[SevenNet-0 (machine-learned potential)] orthorhombic Cu2Ba2S3O (space group Fmmm): formation energy = -1.14 eV/atom
[r2SCAN+D3(BJ)] hexagonal tungsten dinitride (space group P6422): formation energy = -0.28 eV/atom
[MS-B86bl] SrAgGe3 (space group I4mm) (remark: doubtful: it includes the strain energy of another functional's geometry): formation energy = -0.33 eV/atom
[PBEsol] trigonal TaHf5C2 (space group P3m1): formation energy = -0.46 eV/atom
[SCAN+rVV10] Cs3H2F (space group Immm) (remark: doubtful: it includes the strain energy of another functional's geometry): formation energy = -1.16 eV/atom
[PBEsol] Ti5W (space group Cmmm): formation energy = 0.03 eV/atom
[r2SCAN+rVV10] monoclinic ordered CdS0.75Te0.25 (space group Cm): formation energy = -0.72 eV/atom
[optB86b-vdW] monoclinic Si2C3 (space group Cm) (remark: doubtful: it includes the strain energy of another functional's geometry): formation energy = 0.19 eV/atom
[r2SCAN] orthorhombic InAl2Ga6Ag3La3 (space group F222): formation energy = -0.57 eV/atom
[r2SCAN+SOC] tetragonal MoHf2Si2 (space group P4/mbm): formation energy = -0.82 eV/atom
[r2SCAN+rVV10] orthorhombic Pt2KRbO4 (space group Amm2) (remark: doubtful: it includes the strain energy of another functional's geometry): formation energy = -1.06 eV/atom
[PBEsol] TiAgAl2 (space group P4mm): formation energy = -0.13 eV/atom
[PBEsol] orthorhombic SnTiS2Se2 (space group Imm2): formation energy = -0.76 eV/atom
[N12] CaInGe (space group P63/mmc) (remark: doubtful: it includes the strain energy of another functional's geometry): formation energy = -0.30 eV/atom
[MS0] monoclinic SnGe5 (space group P21/m) (remark: doubtful: it includes the strain energy of another functional's geometry): formation energy = 0.04 eV/atom
[r2SCAN] orthorhombic In3Ca2 (space group Fdd2): formation energy = -0.53 eV/atom